Simulation summary

amorphous In-Zn-O with In:Zn = 1:5, O atom (bonded to 2 In and 1 Zn; 3.48 Å from the defect) at interstitial H (charge +1; as a hydroxyl; nearest metals Zn at 2.3 Å, Zn at 2.4 Å, In at 2.5 Å, In at 2.7 Å and Zn at 2.9 Å) by r²SCAN (remark: not checked against measurements; a learned potential made the glass; without the cell's charged background, about 0.2 eV higher per unit of positive charge; with the core hole its sign may differ) => initial-state ΔBE(O 1s) vs. the O mean in the defect-free film -0.45 eV, O 1s binding energy shift in the initial-state approximation, relative to the same atom without the defect 0.01 eV
layered hexagonal phase of ZnO with tin on 2.08% of the cation sites and a compensating cation-vacancy concentration of 2.08% of those sites, constrained to stay flat, cell and ions relaxed to zero stress, single Zn46SnO48 SQS cell by r²SCAN+rVV10 => unit-cell volume per cation site 22.54 Å^3, lattice constant ratio (c/a) 1.312
aminated monoclinic HfO2(001), with 3.8 bridging NH2 and 3.8 bridging OH per nm², then modified (added HCl: 1.9 per nm²), recoil ejection of Cl from the surface, 1.06 nm² slab at 0 K, Cl launched at 6.975 eV along the outward normal from 0.96 Å below the top atom, 2 bonds to substrate Hf, single run by r²SCAN molecular dynamics => kinetic energy of the chlorine atom's motion normal to the surface at 8.68 fs into the trajectory 6.56 eV, kinetic energy of the chlorine atom's motion normal to the surface at 17.68 fs into the trajectory 5.95 eV, kinetic energy of the chlorine atom's motion normal to the surface at 26.68 fs into the trajectory 5.45 eV, kinetic energy of the chlorine atom's motion normal to the surface at 35.68 fs into the trajectory 5.03 eV, kinetic energy of the chlorine atom's motion normal to the surface at 46.18 fs into the trajectory 4.59 eV, kinetic energy of the chlorine atom's motion normal to the surface at 55.18 fs into the trajectory 4.25 eV
gaseous Pt(CO)3(py)⁺, doublet, cation of: tricarbonyl(pyridine)platinum by ωB97X-D3(BJ) => zero-point energy correction 3.135 eV
isolated slab with 6 metal-atom layers built from bulk P21/c Hf0.5Zr0.5O2 in the (111) orientation, Hf and Zr on alternating cation planes, unpassivated surfaces, 2 Gd_Hf and 1 V_O per 49 Å² supercell, dopants in the first (outermost) cation layer by r²SCAN+rVV10 (remark: this method missed its lab check) => dopant segregation energy ΔE_seg from the slab centre (negative when favoured) -1.116 eV per Gd
β-Si3N4(10-10) with NH2 and NH coverages of 4.5 and 4.5 nm⁻², band of the twist of NH2 bonded to Hf and Si (mixed with the wag of NH2 bonded to Hf and Si; rock of CH3 bonded to N; one mode per cell) at the reacting site after the step N-H* + Hf(NMe2)4 → N-Hf(NMe2)3* + HNMe2, in-plane cell area of 1.3 nm² by r²SCAN+rVV10 (remark: not checked against measurements; the product may have lower forms) => infrared band strength per cell for out-of-plane polarisation 17 km/mol
gaseous VEt4⁺, triplet, rearranged, cation of: tetraethylvanadium by ωB97X-D3(BJ) => Hirshfeld charge on V 0.33 e, integrated spin density on the V atom (Hirshfeld partitioning) 1.91
Ge(100)-(2×1), with one H on each dimer atom, reaction Ge-H* + Si2Cl6 → Ge-Si(SiCl3)Cl2* + HCl (ligand exchange on a hydrogen-ended surface; SiCl3 = trichlorosilyl), 1.28 nm² cell by r²SCAN+rVV10 => change in activation energy on including ZPE, with the adsorbed state as the initial state -0.08 eV, ZPE correction to the transition state energy, referenced to the separated reactants -0.06 eV, zero-point vibrational energy (ZPVE) correction to the adsorption energy of the reactant before it reacts 0.02 eV, zero-point vibrational contribution to the energy of reaction, from isolated reactants to isolated products -0.03 eV
HfO2 (polar orthorhombic, No. 29) doped with Y and V on 9.38% and 9.38% of the cation sites respectively, zero stress, single Hf26Y3V3O64 SQS, single domain, axis 1 ∥ long axis, axis 3 ∥ P (fluorite reference) by LDA (remark: not checked against measurements) => elastic constant C44 73 GPa, elastic constant C55 45 GPa, elastic constant C66 91 GPa
vapor-phase SiF2 insertion into a bond of WOF4 producing WO(SiF3)F3 by CCSD(T)//ωB97X-D3(BJ) (remark: the same calculation in ωB97M-V missed its lab check on transition metals' reaction enthalpies) => ΔH of reaction at 298 K -145.9 kJ/mol
a Ge dangling bond (backed by three Ge) near the interface of Al2O3 on Ge(001), 0.6 Å into the Ge from interface 2, the lower (001) face of Ge against Al2O3, total charge 0, reaction: among the atoms of Ge• + HCl, a step that breaks O-Al, Al-Cl, O-H and Al-Cl and forms Ge-Cl, Ge-H and Al-O by r²SCAN+rVV10 (remark: one path at one site in one model; not checked against measurements) => energy difference between final and initial states, E_f − E_i 2.04 eV
clean anatase TiO2(101) surface, ordered monolayer of the alcohol C10H5F17O (R-OH → RO* + H*, R = 1H,1H,2H,2H-perfluorodecyl, H* on a surface anion), packing density 3.45 molecules/nm², 2 per supercell by rev-vdW-DF2 (remark: not checked against measurements; protons moved, so the layer isn't quite the equation's product) => ΔE_rxn per molecule (vs uncoated surface + gas, negative if favourable) -1.61 eV, grafting energy per unit area from the vapour onto the ungrafted surface (negative = favourable) -5.6 eV/nm²
reaction Al(acac)* → Al* + acac* on Al/Cu-terminated θ-CuAl2(101), acac: acetylacetonate by optB88-vdW//rev-vdW-DF2 (remark: the same calculation in rev-vdW-DF2 missed its lab check; DFT didn't follow the whole path) => activation barrier relative to the adsorbed reactant 0.71 eV
gaseous InMe(NMe2), name: (dimethylamido)(methyl)indium by G0W0@ωB97X-D3(BJ)//ωB97X-D3(BJ) (remark: not checked against measurements) => binding energy of occupied level 7, counted from the highest, with levels of like energy grouped 12.7 eV, binding energy of occupied level 8, counted from the highest, with levels of like energy grouped 13.4 eV, binding energy of occupied level 9, counted from the highest, with levels of like energy grouped 13.9 eV, binding energy of occupied level 10, counted from the highest, with levels of like energy grouped 14.6 eV, binding energy of occupied level 11, counted from the highest, with levels of like energy grouped 15.0 eV, binding energy of occupied level 12, counted from the highest, with levels of like energy grouped 15.5 eV
amorphous In-Ga oxide (In:Ga = 1:1), In atom (bonded to 5 O; 3.44 Å from the defect) at interstitial H (charge -1; as a hydroxyl; nearest metals Ga at 2.4 Å, In at 2.7 Å, In at 2.8 Å, Ga at 3.0 Å and Ga at 3.1 Å) by r²SCAN (remark: such values missed their lab check, which had only other elements; a learned potential made the glass; it may ionize in a larger cell; metals trap two of the electrons, and in HSE06 such forms are almost never as stable as charge +1) => ¹¹⁵In quadrupole coupling C_Q (eQV_zz/h) 171 MHz, asymmetry η_Q of the quadrupole coupling tensor 0.07
reaction of the OH⁻ anion with Si(OH)F2–OSiH3 (model compound for SiO2) that cleaves the Si–O linkage in water, 6 additional explicit water molecules, 1 M etchant, associative mechanism by LC-ωPBE-D3(BJ)/SMD//B3LYP-D4 (remark: this method missed its lab check; the change with temperature is unreliable) => log10 of the Eyring rate constant per bond (s⁻¹) at 80 °C and 1 M etchant 3.1
Ga_Hf defect near the interface between amorphous HfO2 and the amorphous In3GaZn2O8 beneath it, z = 1.4 Å into a-HfO2 (z = 0 at interface 1), bonding neighbors: 6 O by HSE06 (remark: one site in one model; the glass itself may hold the carrier; this method missed its lab check) => thermodynamic transition level ε(0/-1) relative to the valence band maximum of amorphous In3GaZn2O8 0.18 eV, trap depth below the conduction band of amorphous In3GaZn2O8, 0/-1 transition 2.08 eV, thermodynamic transition level ε(0/-1) relative to the valence band maximum of amorphous HfO2 0.61 eV, trap depth below the conduction band of amorphous HfO2, 0/-1 transition 4.95 eV
free-standing (100) slab of tetragonal (P42/nmc) Hf0.5Zr0.5O2 with 8 cation layers, Miller indices referred to a 3.6 × 3.6 × 5.2 Å cell, alternating Hf and Zr planes, 1 HF adsorbed per 37 Å² cell on each surface by one-shot HSE06 on r²SCAN+rVV10 orbitals and geometries (remark: not checked against measurements; the bare film is only metastable; it may have no barrier to the lower form; sensitive to the arrangement of H; only metastable) => IP − IP_bare (each from the bulk valence band edge and averaged over both faces) 0.41 eV
bilayer of GaSe-type Ga2SSe (Se-Ga-Ga-S from the bottom) on ZrS2 in AbC BccB stacking, anion positions in capital letters, lowest plane first, strained to remove the lattice mismatch by HSE06-D3(BJ) on r²SCAN+rVV10 geometries (remark: not checked against measurements; sensitive to the layer spacing, which this method didn't relax) => energy relative to AbC AbbA stacking 20.30 meV per unit cell
amorphous Ga-Zn oxide (Ga:Zn = 1:2), nearest metal to an H on metal at an O vacancy holding two H (charge +2) by HSE06 on r²SCAN geometries (remark: such values missed their lab check; a learned potential made the glass) => site-averaged magnitude of the ⁷¹Ga NMR quadrupolar coupling C_Q (4 such Ga sites) 17.3 MHz, minimum absolute ⁷¹Ga quadrupolar coupling constant C_Q among 4 sites where that atom is Ga 12.4 MHz, maximum absolute ⁷¹Ga quadrupolar coupling constant C_Q among 4 sites where that atom is Ga 20.6 MHz, 1σ dispersion of the absolute quadrupole coupling constant C_Q of gallium-71 over 4 sites occupied by gallium 3.5 MHz
ZnGaInO4 (No. 10), nitrogen substitutional on oxygen next to a nitrogen substitutional on oxygen, Ga and Zn ordered in rows, charge +2, spin 1, on the O site with 2 Ga and 2 Zn at a mean 1.99 Å and the O site with 3 In and 1 Zn at a mean 2.12 Å, about C1 symmetry, nucleus: In with 5 O at 2.08 to 2.31 Å and 1 N at 2.22 Å, 2.22 Å from the atom with the most spin by HSE06 (remark: the ground state is unsure) => indium-115 quadrupole coupling constant eQV_zz/h 154 MHz, asymmetry of the EFG tensor 0.58, local spin population from Voronoi analysis 0.038 electrons, spin-up minus spin-down s occupation in the atom's PAW sphere 0.016 electrons, site-projected net spin of p character (PAW sphere) 0.020 electrons, N_d↑ − N_d↓ in the atom's PAW sphere 0.012 electrons
amorphous In-Ga-O with In:Ga = 1:5, O atom (bonded to 3 Ga; 3.02 Å from the defect) at interstitial H (charge -1; as H on metal; nearest metals Ga at 1.6 Å, In at 2.1 Å, Ga at 3.0 Å, Ga at 3.0 Å and Ga at 3.3 Å) by LAK on r²SCAN geometries (remark: such values missed their lab check; a learned potential made the glass; usually not the lowest form at this charge) => C_Q(¹⁷O) 4.53 MHz
transition state of the gas-phase ligand exchange Rh(hfac)(CO)2 + AlCl3 → RhCl(CO)2 + Al(hfac)Cl2, singlet path, step 2 of 2; hfac: hexafluoroacetylacetonate by ωB97X-D3(BJ) => r(Rh–O) of the scissile bond 2.29 Å, Mayer bond order for the rhodium–oxygen bond that undergoes cleavage in the reaction 0.07, r(Al–Cl) of the scissile bond 2.26 Å, Mayer bond order for the aluminum–chlorine bond that undergoes cleavage in the reaction 0.72, Rh-Cl internuclear distance for the bond formed in going from reactants to products 2.39 Å, Rh-Cl Mayer bond order (bond formed by the reaction) 0.50
Zr segregant at the N-terminated Ru(0001)/TiN(111) coincidence interface, A = 1.01 nm² per solute, coincidence lattice of 16:13 surface meshes, azimuthal rotation 13.9°, TiN strained by 0.3% and 0.3% by r²SCAN (remark: this method missed its lab check; an idealized interface, with no sites tried inside the TiN) => change in ideal work of separation per segregant atom, Rice-Wang thermodynamic model, segregant on the TiN fracture surface (negative if embrittling) -0.92 eV, W_sep(segregated) − W_sep(clean) per unit area, solute on the TiN fracture surface -0.15 J/m²
CoCl2(ad) → CoCl(ad) + Cl(ad) on Al/Co-terminated CoAl(110) precovered with C2H5 at 5.5 × 10¹⁴ cm⁻², in-plane cell area 0.91 nm² by rev-vdW-DF2 (remark: this method missed its lab check on clean surfaces' barriers; the saddle has no imaginary mode on a rigid slab; the layer rearranges into a higher form than its reference, and a lower one may exist; the search may have missed a lower arrangement of the layer) => E_TS − E(gas-phase reactant) -1.81 eV
(110)-oriented silicon in which every top surface atom carries one H atom, etch step F2(g) → F (on the site's neighbour Si) + F (on the site's own Si), with the surface's Si-Si (the named bond) parted (the first reaction of F2 near the Si-Si chain bond of (*Si)(*SiH)2SiH), simulation cell of 1.25 nm² by HSE06-D3(BJ)//r²SCAN+rVV10 (remark: not checked against measurements) => ΔE (separated reactants → product) -6.67 eV
wurtzite GaN (No. 186), lithium substitutional on gallium next to an interstitial hydrogen atom, lowest-energy configuration for each charge state by HSE06 (remark: not checked against measurements) => V_rel (q = +1, E_F = VBM) 6.4 Å^3, charge-state +1 relaxation volume, Fermi level pinned to the conduction band edge 12.5 Å^3, linear strain dependence of the formation energy under in-plane biaxial tension on (001), defect charge +1, Fermi level pinned at the valence band edge -131 meV/%, strain derivative of the defect formation energy for uniaxial stress along [100] (tensile strain positive), charge state +1, E_F at the VBM, minimum over defect orientations -49 meV/%, maximum strain derivative of the defect formation energy over orientations, uniaxial tension along [100], charge state +1, Fermi level at the VBM -42 meV/%
first intermediate in the aqueous cleavage of the Si-O bond of Si(OSiH3)(OH)F-OSiH3 (a cluster model of SiO2) by HF with H3PO4, 3 further explicit waters, etchant at 1 mol/L, its parts already together, associative path; at this point: adduct by ωB97M-V/SMD//B3LYP-D4 (remark: a structure keeps a stray imaginary mode) => Wiberg bond order between the central Si and the leaving O 0.69, IAO atomic charge at the Si centre 1.95 e, IAO charge on the leaving O -1.02 e
initially bare ZrN(100), after replacing 1.2 N per nm² by 3 F each, reaction N(surface) + 3 HF(g) → 3 F(surface) + NH3(g), 0.84 nm² cell by rev-vdW-DF2//r²SCAN+rVV10 (remark: not checked against measurements) => avg. reaction energy, zero to current coverage -4.00 eV
amorphous Ga-Zn-O with Ga:Zn = 5:1, O atom (bonded to 2 Ga and 1 Zn at 1.81 to 2.02 Å), defect-free, melt-quenched sample 5 by r²SCAN with semicore states (remark: such values missed their lab check; a learned potential made the glass) => C_Q(¹⁷O) 5.31 MHz
Mo3Si (No. 223), freestanding NW (wire axis ∥ [110], D = 0.87 nm), wire stoichiometry Mo21Si7, 28 atoms in the 1D unit cell by PBEsol on rescaled r²SCAN geometries => N(E_F) 0.425 states/(eV atom)
(N_O + F) near the a-SiO2/a-InGaZnO4 interface (model 2), 3.5 Å deep in a-InGaZnO4, measured from interface 1 by r²SCAN (remark: one site in one model; its depth differs with its charge; not checked against measurements) => binding energy of F relative to a free F atom (positive if bound), charge state -1 before and after binding 2.77 eV, energy released on binding a free F atom, with the Fermi level at the conduction-band minimum of amorphous InGaZnO4 3.73 eV